Compound  Symmetry  Case  Theory  Isotropic hyperfine parameter A_iso of ¹⁴N [MHz]  Axial part b of the ¹⁴N hyperfine interaction (A∥ = a_iso + 2b) [MHz]  ¹⁴N quadrupole coupling constant e²qQ/h [MHz]  Spin density integrated over the atom's Voronoi cell [electrons]
wurtzite AlN  P63mc  B on Al's site next to Li on Al's site, charge -1, spin 1/2, about C1 symmetry, nucleus: N with 4 Al at 1.88 to 1.90 Å, 2.93 Å from the atom with the most spin  DD-PBE0 on HSE06 geometries  1.87  1.43  -0.10  0.023